First-principles data

1. gaseous Al(NEt2), name: (diethylamido)aluminium: G0W0@ωB97X-D3(BJ)//ωB97X-D3(BJ) (remark: not checked against measurements) ionization energy of occupied level 2, counted from the highest, degenerate levels grouped 8.4 eV, ionization energy of occupied level 3, counted from the highest, degenerate levels grouped 12.2 eV, ionization energy of occupied level 4, counted from the highest, degenerate levels grouped 12.4 eV, ionization energy of occupied level 5, counted from the highest, degenerate levels grouped 13.3 eV, ionization energy of occupied level 6, counted from the highest, degenerate levels grouped 14.2 eV, ionization energy of occupied level 7, counted from the highest, degenerate levels grouped 14.8 eV
2. gaseous Te(tBu)2, name: bis(tert-butyl)tellurium: G0W0@ωB97X-D3(BJ)//ωB97X-D3(BJ) (remark: not checked against measurements) ionization energy of occupied level 2, counted from the highest, degenerate levels grouped 9.2 eV, ionization energy of occupied level 3, counted from the highest, degenerate levels grouped 9.8 eV, ionization energy of occupied level 4, counted from the highest, degenerate levels grouped 11.9 eV, ionization energy of occupied level 5, counted from the highest, degenerate levels grouped 12.2 eV, ionization energy of occupied level 6, counted from the highest, degenerate levels grouped 13.2 eV, ionization energy of occupied level 7, counted from the highest, degenerate levels grouped 13.6 eV